Calculated properties

## NbWMo2C2 (P2_1), (001) facet, 12.1 Å film
PBEsol results
calculated Eg: 0.0 eV

## Ba2SrZn, (110) film, about 8 Å thick, with Ca for the outermost Ba
PBEsol results
calculated Eg: 0.0 eV

## Ti2Ni2AlBi (I-42d), (110) surface, 8.3 Å film
SOGGA results
calculated Eg: 0.0 eV

## Na2PdSe2 (Cmc21)
HSE06 results
calculated Eg: 1.6 eV

## Mg3Ag3Zn2 (Immm), (010) facet, 11.2 Å film
HSEsol results
calculated Eg: 0.0 eV

## chalcopyrite cadmium silicon diarsenide
HSE06 results
calculated Eg: 1.4 eV
measured: band gap = 1.6 eV

## MgLa2Zn (P4/mmm), (110) facet, 10.7 Å film
HSE06 results
calculated Eg: 0.0 eV

## Cu2GeSeTe2 (Imm2)
HSE06 results
calculated Eg: 0.0 eV

## LaYAsSb (R3m), (11-20) facet, 8.6 Å film
HSE12s results
calculated Eg: 0.2 eV

## Ba5Mg4Ga, (110) film, about 9 Å thick ({110} on the underlying cubic axes)
HSEsol results
calculated Eg: 0.0 eV

## Hf2CrSi2 (P4/mbm)
PBEsol+DMFT results
calculated Eg: 0.0 eV

## V2In (I4/mmm)
HSE06 results
calculated Eg: 0.0 eV

## Ca5Mg4Y (P4/mmm)
LDA results
calculated Eg: 0.0 eV

## VRh3 (P6_3/mmc), (0001) facet, 12.8 Å film
r2SCAN+rVV10 results
calculated Eg: 0.0 eV

## BaAg2 (P6/mmm)
LDA results
calculated Eg: 0.0 eV

## BaAgBi (P4/nmm), (100) surface, 12.4 Å film
HISS+SOC results
calculated Eg: 0.3 eV